First-principles data

DFT-PBEsol predicts that the (010) surface of WMoGeSi₃ [Amm2, #38] (film thickness 6.8 Å) (remark: doubtful) has a DOS within ~0.2 eV of EF of 0.666 states/eV per atom.
DFT-PBEsol predicts that Ti₂Sn [P6₃/mmc, #194] (remark: doubtful) has a DOS within ~0.2 eV of EF of 0.557 states/eV per atom.